DFT results

Formula	Space group	Theory	Computed band gap [eV]
SnGe2S2O4	P1	HSE06@PBE	2.94
MgSn2Zn3S3Se3	P31m, #157	HSE06@PBE	1.26